{"formula": "amorphous InGaZnO4 of low density (5.53 g/cm³)", "case": "In atom (neighbours O at 2.11, 2.19, 2.21 and 2.38 Å; H at 2.10 Å; nearest metal Ga at 3.03 Å; 1.94 Å from the defect) with the most spin in its sphere at an O vacancy holding one H (charge 0; as H on metal; the missing O was bonded to 2 In and 1 Ga; nearest metals In at 1.9 Å, Ga at 2.0 Å, In at 2.2 Å, Zn at 3.9 Å and Zn at 3.9 Å)", "xc": "LAK on r2SCAN geometries", "remark": "a learned potential made the glass; this form is never the stable one in HSE06", "s contribution to the local spin moment in the PAW sphere [electrons]": 0.082, "p-orbital spin population in the atom's PAW sphere [electrons]": 0.057, "d contribution to the atomic spin moment inside the PAW sphere [electrons]": 0.006}